Calculated properties

When the gas-phase protolysis HfCl3I + HI → HfCl2I2 + HCl is calculated with ωB97M-V//ωB97X-D3(BJ), the Eckart tunnelling factor κ at 100 °C for the highest TS is 1.2, the Eckart tunnelling factor κ at 200 °C for the highest TS is 1.1, the Eckart tunnelling factor κ at 300 °C for the highest TS is 1.1 and the Eckart tunnelling factor κ at 400 °C for the highest TS is 1.
We ran ωB97M-V//ωB97X-D3(BJ) on the gas-phase protolysis Ta(NH2)2F3 + NH3 → Ta(NH2)3F2 + HF and found that its Eckart tunnelling factor κ at 100 °C for the highest TS is 1, its Eckart tunnelling factor κ at 200 °C for the highest TS is 1, its Eckart tunnelling factor κ at 300 °C for the highest TS is 1 and its Eckart tunnelling factor κ at 400 °C for the highest TS is 1.
When the gas-phase formation of PH2SiBr3 and HBr from SiBr4 and PH3 by protonolysis is calculated with ωB97M-V//ωB97X-D3(BJ), the Eckart tunnelling factor κ at 100 °C for the highest TS is 1.6, the Eckart tunnelling factor κ at 200 °C for the highest TS is 1.3, the Eckart tunnelling factor κ at 300 °C for the highest TS is 1.2 and the Eckart tunnelling factor κ at 400 °C for the highest TS is 1.2.
We ran ωB97M-V//ωB97X-D3(BJ) on the gas-phase protolysis TiCpCl3 + N2H4 → Ti(NH2NH)CpCl2 + HCl and found that its Eckart tunnelling factor κ at 100 °C for the highest TS is 1, its Eckart tunnelling factor κ at 200 °C for the highest TS is 1, its Eckart tunnelling factor κ at 300 °C for the highest TS is 1 and its Eckart tunnelling factor κ at 400 °C for the highest TS is 1.
We ran ωB97M-V//ωB97X-D3(BJ) on the gas-phase protolysis WBr5 + (CH3)2NNH2 → W(CH3N(CH3)NH)Br4 + HBr and found that its Eckart tunnelling factor κ at 100 °C for the highest TS is 1, its Eckart tunnelling factor κ at 200 °C for the highest TS is 1, its Eckart tunnelling factor κ at 300 °C for the highest TS is 1 and its Eckart tunnelling factor κ at 400 °C for the highest TS is 1.
When gas-phase ligand exchange between Pt(CH2CHCH2)2 and GeH4 to form PtH(CH2CHCH2) and GeH3CH2CHCH2 is calculated with ωB97M-V//ωB97X-D3(BJ), the Eckart tunnelling factor κ at 100 °C for the highest TS is 1, the Eckart tunnelling factor κ at 200 °C for the highest TS is 1, the Eckart tunnelling factor κ at 300 °C for the highest TS is 1 and the Eckart tunnelling factor κ at 400 °C for the highest TS is 1.
When the gas-phase protolysis MoHCp2(OH) + H2O → MoCp2(OH)2 + H2 is calculated with ωB97M-V//ωB97X-D3(BJ), the Eckart tunnelling factor κ at 100 °C for the highest TS is 2.8, the Eckart tunnelling factor κ at 200 °C for the highest TS is 1.8, the Eckart tunnelling factor κ at 300 °C for the highest TS is 1.5 and the Eckart tunnelling factor κ at 400 °C for the highest TS is 1.3.
When the gas-phase abstraction Ir(EtCp)(CO)2 + CH3 → Ir(cyclo[C(CH2CH2)CHCHCHCH])(CO)2 + CH4 is calculated with ωB97M-V//ωB97X-D3(BJ), the Eckart tunnelling factor κ at 100 °C for the highest TS is 15, the Eckart tunnelling factor κ at 200 °C for the highest TS is 4.7, the Eckart tunnelling factor κ at 300 °C for the highest TS is 2.7 and the Eckart tunnelling factor κ at 400 °C for the highest TS is 2.1.
When the gas-phase formation of WO(PH2)F3 and HF from WOF4 and PH3 by protonolysis is calculated with ωB97M-V//ωB97X-D3(BJ), the Eckart tunnelling factor κ at 100 °C for the highest TS is 2, the Eckart tunnelling factor κ at 200 °C for the highest TS is 1.6, the Eckart tunnelling factor κ at 300 °C for the highest TS is 1.4 and the Eckart tunnelling factor κ at 400 °C for the highest TS is 1.2.
We ran ωB97M-V//ωB97X-D3(BJ) on gas-phase ligand exchange between ScBr3 and SiCl(CH3)3 to form ScBr2Cl and SiBr(CH3)3 and found that its Eckart tunnelling factor κ at 100 °C for the highest TS is 1, its Eckart tunnelling factor κ at 200 °C for the highest TS is 1, its Eckart tunnelling factor κ at 300 °C for the highest TS is 1 and its Eckart tunnelling factor κ at 400 °C for the highest TS is 1.
When the gas-phase protolysis TaH3(CH3O)2 + H2 → TaH4(CH3O) + CH3OH is calculated with ωB97M-V//ωB97X-D3(BJ), the Eckart tunnelling factor κ at 100 °C for the highest TS is 1, the Eckart tunnelling factor κ at 200 °C for the highest TS is 1, the Eckart tunnelling factor κ at 300 °C for the highest TS is 1 and the Eckart tunnelling factor κ at 400 °C for the highest TS is 1.
When the homogeneous gas-phase step Ta(N(CH3)2)5 + CH3 ⟶ CH4 + Ta(CH3NCH2)(N(CH3)2)4 is calculated with ωB97M-V//ωB97X-D3(BJ), the Eckart tunnelling factor κ at 100 °C for the highest TS is 4.3, the Eckart tunnelling factor κ at 200 °C for the highest TS is 2.4, the Eckart tunnelling factor κ at 300 °C for the highest TS is 1.8 and the Eckart tunnelling factor κ at 400 °C for the highest TS is 1.5.
We ran ωB97M-V//ωB97X-D3(BJ) on gas-phase ligand exchange between B(CH3)3 and SiCl(CH3)3 to form BCl(CH3)2 and Si(CH3)4 and found that its Eckart tunnelling factor κ at 100 °C for the highest TS is 1, its Eckart tunnelling factor κ at 200 °C for the highest TS is 1, its Eckart tunnelling factor κ at 300 °C for the highest TS is 1 and its Eckart tunnelling factor κ at 400 °C for the highest TS is 1.
We ran ωB97M-V//ωB97X-D3(BJ) on the bimolecular oxidative-addition reaction between RuH2(PF3)3(g) and CH3CH2I(g) producing RuH2(C2H5)I(PF3)3(g) and found that its Eckart tunnelling factor κ at 100 °C for the highest TS is 1.1, its Eckart tunnelling factor κ at 200 °C for the highest TS is 1.1, its Eckart tunnelling factor κ at 300 °C for the highest TS is 1 and its Eckart tunnelling factor κ at 400 °C for the highest TS is 1.
When gas-phase oxidative addition of CH3OH at Ir(hfac)(CO) to form IrH(CH3O)(hfac)(CO) (hfac: hexafluoroacetylacetonate) is calculated with ωB97M-V//ωB97X-D3(BJ), the Eckart tunnelling factor κ at 100 °C for the highest TS is 1, the Eckart tunnelling factor κ at 200 °C for the highest TS is 1, the Eckart tunnelling factor κ at 300 °C for the highest TS is 1 and the Eckart tunnelling factor κ at 400 °C for the highest TS is 1.
When the gas-phase protolysis WOCl4 + HBr → WOBrCl3 + HCl is calculated with ωB97M-V//ωB97X-D3(BJ), the Eckart tunnelling factor κ at 100 °C for the highest TS is 1.1, the Eckart tunnelling factor κ at 200 °C for the highest TS is 1, the Eckart tunnelling factor κ at 300 °C for the highest TS is 1 and the Eckart tunnelling factor κ at 400 °C for the highest TS is 1.